DFT results

## BaMg₂Sr (space group P4/mmm)
PET-OMAD-S (machine-learned potential) results
volume: 37 Å³ per atom

## ilmenite-type O₃TiZn
DFT-LDA results
heat of formation: -2.7 eV/atom
observed: formation enthalpy = -309.1 kcal/mol (298 K)

## Co₄PdPt (space group P2/m)
PET-OMat-S (machine-learned potential) results
remark: without LO-TO splitting
maximum zone-center phonon frequency (no LO-TO splitting): 283 cm-1

## Cd₂InKSe₂Te₂ (space group Fmm2)
GGA-PBEsol results
calculated band gap: 0.7 eV

## AsBiRh₂Ti₂ (space group P4̄m2)
PET-OMAD-S (machine-learned potential) results
polycrystalline shear modulus in the Voigt-Reuss-Hill approximation: 54.58 GPa
E_VRH: 145.9 GPa
second-order elastic constant C11: 231.5 GPa
second-order elastic constant C12: 101.0 GPa
second-order elastic constant C13: 115.5 GPa
second-order elastic constant C33: 215.9 GPa

## KGaGeSeS3 (space group P1)
r²SCAN results
calculated band gap: 3.0 eV

## SnPbSi2O8 (space group C2/m)
GGA-PBEsol results
remark: doubtful
mean high-frequency relative permittivity: 4.888
long-wavelength refractive index n_∞ averaged over polarisation directions: 2.211

## AlAs₂In₃P₂ (space group Cmm2)
PET-OMAD-S (machine-learned potential) results
volume: 25 Å³ per atom

## 1T-HfSe2 (space group P-3m1), +1% uniaxial strain along [0001]
PET-OMat-S+D3(BJ) (machine-learned potential) results
volume: 24 Å³ per atom

## AuPtY₂ (space group Amm2)
GGA-PBEsol results
Hill-averaged Poisson ratio: 0.360
longitudinal sound velocity v_l (polycrystalline): 3.692 km/s
polycrystalline transverse sound velocity: 1.726 km/s
θ_D^el: 205.7 K

## BiMg₂P₃Si₂ (space group C2)
GGA-PBEsol results
compression modulus: 60 GPa

## O₅PSb (space group P4/nmm)
GGA-PBEsol results
compression modulus: 168 GPa

## LaNiPt (space group Imma)
LDA (VWN) results
electronic density of states near the Fermi level (within about 0.2 eV): 0.514 states/eV per atom

## Cu₂GeTe₃ (space group Imm2), +2% isotropic strain within the (010) plane
PET-MAD-S 1.6 (machine-learned potential) results
strain energy: 6.496 meV per atom
mean in-plane normal stress in the tension-positive convention: 1.895 GPa

## Pd₂Ta₅ (space group I4/mmm)
LAK results
remark: doubtful: it includes the strain energy of another functional's geometry
heat of formation: -0.2 eV/atom

## AuCCrSc₂ (space group P4/mmm), at a pressure of 4 GPa
AM05 results
magnetic moment per atom: 0.4 μB/atom

## PbSe₄Sr₃ (space group P4/mmm)
TM results
average electron effective mass: 0.20 mₑ

## SiGeO4 (space group Cc), -0.8% biaxial strain in the (001) plane
r2SCAN-L results
strain energy: 0.868 meV per atom
mean in-plane normal stress in the tension-positive convention: -0.329 GPa

## Al₂As₅Ga₄P (space group Pmm2)
AM05 results
m_h* (harmonic average over directions): 0.177 mₑ

## Ge₂SSe₃Sn₂ (space group R3m), +0.75% uniaxial deformation along [112̄0]
GGA-PBEsol results
remark: doubtful: it relaxed to a cell whose proportions differ from the given one's by over 8%
volume: 23 Å³ per atom

## S₇SeW₂Zr₂ (space group P3m1)
HSE06+D3(BJ) results
heat of formation: -1.2 eV/atom

## Ga₄HgP₄S (space group R3m)
GAM results
m_h* (harmonic average over directions): 0.260 mₑ

## F₄PdZn (space group I4̄)
GGA-PBEsol results
remark: without LO-TO splitting
maximum zone-center phonon frequency (no LO-TO splitting): 552 cm-1

## ilmenite NiTiO3 (space group R-3), -0.5% uniaxial strain along [0001]
HSE results
remark: not the ground state
calculated band gap: 4.1 eV

## AgAl₄LaMg (space group P4/mmm)
PET-OMAD-S (machine-learned potential) results
remark: without LO-TO splitting
maximum zone-center phonon frequency (no LO-TO splitting): 290 cm-1

## As₂B₃Sb (space group Imm2)
GGA-PBEsol results
volume: 15 Å³ per atom

## Al₅In₂Sb₇ (space group R3m)
GGA-PBEsol results
heat of formation: -0.1 eV/atom

## Ga₃InP₃Sb (space group P3m1), +1.6% isotropic strain within the (112̄0) plane
GGA-PBEsol results
volume: 24 Å³ per atom

## CdI₄Li₂ (space group P4̄2m), +1.2% isotropic strain within the (001) plane
DFT-LDA results
lowest optical phonon frequency at Γ (imaginary shown as negative): 38.27 cm-1
mean high-frequency relative permittivity: 4.137
long-wavelength refractive index n_∞ averaged over polarisation directions: 2.034
n_e − n_o: -0.019

## BaPb₄SrTe₆ (space group C2/m)
r²SCAN results
remark: doubtful
average electron effective mass: 0.18 mₑ

## half-Heusler GeHfPt, +2.4% uniaxial deformation along [001]
DD-PBE0 results
calculated band gap: 1.3 eV

## PrGaSe2 (space group Pm)
PBEsol+SOC results
calculated band gap: 0.0 eV